According to HSE06, the (N_O–Sc_Zr) defect complex in baddeleyite (ZrO2) (charge +1, spin 1/2, on the O site with 3 Zr at a mean 2.09 Å, about C1 symmetry, nucleus: Zr with 7 O at 2.08 to 2.28 Å, 3.14 Å from the atom with the most spin) has a quadrupolar coupling constant of ⁹¹Zr of -44.6 MHz, an asymmetry of the EFG tensor of 0.25, a Voronoi atomic spin population ρ of 0.007 electrons, a s-orbital spin population in the atom's PAW sphere of 0.002 electrons, a PAW-sphere p spin population of the atom of 0.001 electrons and a d-projected spin magnetization within the atom's PAW sphere of 0.004 electrons.
At the optB86b-vdW on r²SCAN geometries level, Si migration by the vacancy mechanism in ScAl (space group Pm-3m) (starting from Si on Sc's site and a vacancy of Sc, whose lowest pair has Si moved to Al's site, rich limits set by the pure elements or spontaneous vacancies, ignoring other compounds) (remark: the same calculation in r2SCAN missed its lab check; the whole cell distorts, so it may depend on the cell's size; may not be converged with the cell's size; diffusion in real samples may be far faster) shows an activation energy of diffusion with equilibrium vacancies, Sc-rich of 1.94 eV and an activation energy of diffusion with equilibrium vacancies, Al-rich of 0.99 eV.
According to BEEF-vdW on rev-vdW-DF2 geometries, an ordered monolayer of the phosphonic acid C18H39O3P (R-PO(OH)2 → RPO3* + H2, R = octadecyl) on (111) face of bare iridium (remark: not checked against measurements; a thicker slab probably binds a little more strongly; a small difference, which magnifies errors) has a ΔE_rxn per additional molecule for a coverage change from 3.93 to 4.49 nm⁻² (exothermic if negative) of 0.3 eV and a ΔE_rxn per additional molecule for a coverage change from 4.49 to 5.24 nm⁻² (exothermic if negative) of -1.8 eV.
According to r²SCAN on HSE06 geometries, the (Hf_Al–Si_Al) defect complex in AlN (charge +1, spin 1/2, about C1 symmetry, nucleus: Al with 4 N at 1.86 to 1.94 Å, 2.94 Å from the atom with the most spin) (remark: sensitive to the k-mesh) has an e²qQ/h of ²⁷Al of 5.90 MHz and a Voronoi atomic spin population ρ of 0.060 electrons.
According to DD-r²SCAN, interstitial O in beta-Ga2O3 (space group C2/m) (net spin 1 μB at charge -1 and 0 μB at charge -2, in a metastable form at charge -2) (remark: one charge is never the lowest (negative U); one vibration describes it poorly; the host also self-traps holes; from an extrapolated curve; such barriers missed their lab check, and real ones can be far lower) has a classical activation energy for hole capture at charge -2, from the CC diagram of 0.85 eV.
At the HSE06 on r²SCAN+rVV10 geometries level, wurtzite AlN with Ca on 12.5% of the cation sites and Sn on 12.5% of the cation sites (stress-free, one quasi-random Al36Ca6Sn6N48 cell, lowest unconstrained path found for polarization reversal in 48 formula units) shows a theoretical band gap Eg (at the transition state) of 2.52 eV.
According to r²SCAN+rVV10, the band of the C-H stretch of CH3 bonded to N (the 2nd highest in wavenumber of 3 such; one mode per cell) at the reacting site after the step N-H* + Hf(NMe2)4 → N-Hf(NMe2)3* + HNMe2 on amorphous Si3N4 with 4.3 NH2 and 4.3 NH per nm² (1.2 nm² cell) (remark: one small patch, and a learned potential made the glass; the product may have lower forms) has a ⟨d⟩ of the stretching bonds of 1.098 Å and a longitudinal Cartesian force constant between the bonded atoms of 28.1 eV/Å².
At the r2SCAN level, the (N_P–Si_Ga) defect complex in GaP (in its lowest form at each charge) (remark: not checked against measurements) shows a lowest principal elastic dipole moment at charge -1 and EF = Ev (positive sign: defect expands the lattice) of -19.4 eV, a middle of the three eigenvalues of the elastic dipole P, charge state q = -1, Fermi level pinned at the VBM, P > 0 for expansion of -14.2 eV and a largest eigenvalue of the defect force-dipole tensor at charge -1, with the Fermi level at the valence band edge (positive when the defect expands the lattice) of 2.5 eV.
At the r²SCAN+rVV10 level, a zero-bias MIM junction of FE ZrO2(111) (Pca2_1) with Ru(0001) on both sides (6 cation planes thick, hcp Ru strained to fit the film, abrupt single-domain model, polarization counted from cubic fluorite, with 1/2 F added for each outermost cation at its top interface, polarized away from the top interface) (remark: not checked against measurements) shows a top-contact Schottky barrier for electrons minus that of the stoichiometric contact of 0.06 eV.
At the r²SCAN+rVV10 level, the reaction P=O + HCl → P(Cl)-OH of one molecule with one P=O bond in amorphous Si28B6P4O75 (BPSG, 3 B : 2 P : 14 Si) (at one 1.45 Å bond picked as typical, with the attacked P bonded to O at 1.45, O at 1.56, O at 1.56 and O at 1.58 Å, and the double bond's O to 1 P, in the product) (remark: the glass is a bond-switching model) shows an attacked-P to double-bond-O distance of 1.58 Å, an internuclear distance r between the attacked phosphorus and the chlorine of the attacking molecule of 2.19 Å, a distance between the Cl of the molecule and the transferred H of 3.51 Å and an O–H separation, O of the double bond to the transferred H of 0.97 Å.
At the r²SCAN+rVV10 level, Sc- and V-codoped o-Hf0.5Zr0.5O2 (Pca2₁), Sc at 9.38% and V at 9.38% of the cation sublattice (stress-free, one quasi-random Hf13Zr13Sc3V3O64 cell) (remark: not checked against measurements) shows a one third of the trace of the optical dielectric tensor of 5.18.
According to r²SCAN+rVV10//rev-vdW-DF2, MoOCl4(ads) → MoOCl3(ads) + Cl(ads) on Mo(321) at an O precoverage of 10.8 nm⁻² (1.11 nm² cell) (remark: the same calculation in rev-vdW-DF2 missed its lab check on clean surfaces' barriers; the barrier may be too high, as the path starts above the reactants' lowest state; the layer rearranges into a higher form than its reference, and a lower one may exist; any barrier to entering the layer is left out) has an ETS relative to the gas-phase reactant of -2.98 eV.
At the optB88-vdW//rev-vdW-DF2 level, CH3CH* dissociating to CH3* + CH* on Al/Cu-terminated θ-CuAl2 (101) (remark: not checked against measurements) shows a reaction energy relative to isolated adsorbed species, without coadsorbate interactions of 0.09 eV.
According to HISS, N on O's site near the interface of amorphous HfO2 on amorphous InGaZn4O7 (2.8 Å into the amorphous HfO2 from interface 2, at a site bonded to 3 Hf + 1 Zn) (remark: one site in one model; a metastable level in HSE06; includes a wider rearrangement of the stack; not converged with the cell's size; the same calculation in HSE06 missed its lab check) has a (+5/+4) charge transition level above the VBM of amorphous InGaZn4O7 of 2.24 eV, a (+4/+3) charge transition level above the VBM of amorphous InGaZn4O7 of 2.87 eV and a (+1/0) charge transition level above the VBM of amorphous InGaZn4O7 of 2.97 eV.
At the DD-r²SCAN level, Ti_C in C (space group Fd-3m) (net spin 1 μB at charge +1 and 0 μB at charge 0) (remark: such barriers missed their lab check, and real ones can be far lower) shows a classical activation energy for hole capture at charge 0, from the CC diagram of 0.01 eV and a Marcus activation energy for hole capture by the defect in charge state 0 of 0.01 eV.
According to ωB97X-D3(BJ), gaseous Cu(NH2NH)(vtms) (vtms: vinyltrimethylsilane, SiC5H12) has a dipole moment of 1.75 D.